{"compound": "LaCuSnSe3", "space_group": "Pnma, no. 62", "method": "r²SCAN", "⟨q_Bader⟩(La) [e]": 1.82, "⟨q_Bader⟩(Cu) [e]": 0.39, "⟨q_Bader⟩(Sn) [e]": 0.97, "⟨q_Bader⟩(Se) [e]": -1.06}
{"compound": "lithium titanium silicate", "space_group": "P4/nmm, no. 129", "method": "r²SCAN", "energy spacing of the two uppermost valence bands [eV]": 0.62}
{"compound": "BaMg2As2", "space_group": "Pnma", "method": "r2SCAN+rVV10 shifted to the HSE06 gap", "refractive index at 589 nm for light polarized along a": 3.35, "refractive index along the b axis at 589 nm": 3.29, "refractive index at 589 nm for light polarized along c": 3.36}
{"compound": "ZrCuSn", "space_group": "Pnma", "method": "r²SCAN", "C44 [GPa]": 68.6, "C55 [GPa]": 73.9, "C66 [GPa]": 77.9}
{"compound": "ScRh2Sb", "space_group": "Fm-3m", "method": "r²SCAN", "per-atom electron population of the occupied Sc(3d) states": 1.8, "Sc 3d-band center vs. EF (occupied states) [eV]": -3.03, "per-atom electron population of the occupied Rh(4d) states": 8.5, "Rh 4d-band center vs. EF (occupied states) [eV]": -2.84, "per-atom electron population of the occupied Sb(5s) states": 1.5, "Sb 5s-band center vs. EF (occupied states) [eV]": -11.14}
{"compound": "Sc4CoRh2Zn", "space_group": "R-3m", "method": "r²SCAN", "density of states at the Fermi level [per eV per atom]": 0.39}
{"compound": "W2CuP3", "space_group": "C2/m, no. 12", "method": "r²SCAN", "density of states at the Fermi level [per eV per atom]": 0.34}
{"compound": "C8H8N2O4S2", "space_group": "P21/c", "method": "r2SCAN with spin–orbit coupling", "magnitude of the valence-band spin splitting [meV]": 0.00, "spin-splitting parameter α of the valence band [eV Å]": 0.00, "conduction-band spin splitting Δc [meV]": 0.00, "CB spin-splitting coefficient α [eV Å]": 0.00}
{"compound": "Ni5Rh4Zn", "space_group": "C2/m, no. 12", "method": "r²SCAN", "⟨q_Bader⟩(Ni) [e]": 0.14, "⟨q_Bader⟩(Rh) [e]": -0.28, "⟨q_Bader⟩(Zn) [e]": 0.42}
{"compound": "Ni2MnGa", "space_group": "Fm-3m", "experiment": "saturation magnetisation = 0.603 T (Heusler, 290 K)", "method": "r²SCAN", "magnetization [T]": 1.15, "spin polarization of the density of states at the Fermi level [%]": -57}
{"compound": "Rb2Sr2WO6", "space_group": "C2/m, no. 12", "method": "r²SCAN", "minimum tungsten–oxygen bond distance d_min [angstrom]": 1.95, "minimum strontium–oxygen bond distance d_min [angstrom]": 2.47, "minimum rubidium–oxygen bond distance d_min [angstrom]": 2.81}
{"compound": "Mn2Te3", "space_group": "P21/m", "method": "r²SCAN", "formation enthalpy [eV/atom]": -0.45}
{"compound": "TlH5P2O8", "space_group": "C2/c, no. 15", "method": "r2SCAN shifted to the HSE06 gap with spin–orbit coupling", "n∞": 1.62, "high-frequency dielectric constant ε∞": 2.62, "n at 589 nm": 1.64, "zero-frequency electronic birefringence Δn(0)": 0.046, "birefringence (λ = 589 nm)": 0.047, "Abbe value": 51}
{"compound": "Y12Pd6Al", "space_group": "Im-3", "method": "r²SCAN", "EFG Vzz (Al) [×10²¹ V/m²]": 0.00}
{"compound": "Pt6ZnGa8", "space_group": "R-3", "method": "r²SCAN", "Bader volume averaged over Pt sites [Å^3]": 21.4, "Bader volume averaged over Zn sites [Å^3]": 11.6, "Bader volume averaged over Ga sites [Å^3]": 13.0}
{"compound": "AgRhBr4", "space_group": "C2/m, no. 12", "method": "r2SCAN+rVV10", "me*[010] [m_e]": 0.57, "conduction-band effective mass along a [m_e]": 2.7, "electron effective mass perpendicular to the ab plane [m_e]": 20}